Computed values

Compound	Symmetry	Theory	Result
Sn4GaNi3La2	#115	DFT-r2SCAN	quadrupole coupling size (Ga) 22.0 MHz; highest NQR line (Ga) 11.0 MHz
BiSrO3	#167	DFT-r2SCAN	quadrupole coupling size (Bi) 33.5 MHz; highest NQR line (Bi) 5.59 MHz; field gradient Vzz (O) 10.8 ×10²¹ V/m²; field gradient's asymmetry (O) 0.09; quadrupole coupling size (O) 6.70 MHz; highest NQR line (O) 2.01 MHz
Ni2SrF8	#5	r²SCAN+U	quadrupole coupling size (Ni) 24.4 MHz; highest NQR line (Ni) 12.7 MHz
CsLaPo2	R-3m	r²SCAN+rVV10	quadrupole coupling size (La) 7.45 MHz; highest NQR line (La) 1.60 MHz; field gradient Vzz (Po) 0.88 ×10²¹ V/m²; field gradient's asymmetry (Po) 0.00
KZr2(PO4)3	R-3c	DFT-r2SCAN	quadrupole coupling size (Zr) 7.73 MHz; highest NQR line (Zr) 2.32 MHz; field gradient Vzz (P) 0.39 ×10²¹ V/m²; field gradient's asymmetry (P) 0.71
Bi3Rh4MgLa2	#115	DFT-r2SCAN	quadrupole coupling size (Mg) 0.819 MHz; highest NQR line (Mg) 0.246 MHz
C10H18N2NiO8	#14	r²SCAN+rVV10	quadrupole coupling size (Ni) 9.14 MHz; highest NQR line (Ni) 4.58 MHz
C18H18INOS	#2	r²SCAN+rVV10	quadrupole coupling size (N) 2.67 MHz; highest NQR line (N) 2.13 MHz; field gradient Vzz (S) 18.0 ×10²¹ V/m²; field gradient's asymmetry (S) 0.80; quadrupole coupling size (S) 30.2 MHz; highest NQR line (S) 16.6 MHz
InCoLiF6	#102	r²SCAN+U	quadrupole coupling size (Co) 100 MHz; highest NQR line (Co) 21.5 MHz; field gradient Vzz (In) 5.17 ×10²¹ V/m²; field gradient's asymmetry (In) 0.66; quadrupole coupling size (In) 96.6 MHz; highest NQR line (In) 15.5 MHz
In2NbTi3	#164	DFT-r2SCAN	quadrupole coupling size (In) 46.5 MHz; highest NQR line (In) 7.75 MHz
C15H8ClN2O3Re	#12	r²SCAN+rVV10	quadrupole coupling size (Re) 515 MHz; highest NQR line (Re) 154 MHz; field gradient Vzz (Cl) 13.2 ×10²¹ V/m²; field gradient's asymmetry (Cl) 0.07; quadrupole coupling size (Cl) 26.1 MHz; highest NQR line (Cl) 13.0 MHz
NbVNi6	Pmm2	DFT-r2SCAN	quadrupole coupling size (V) 2.57 MHz; highest NQR line (V) 0.543 MHz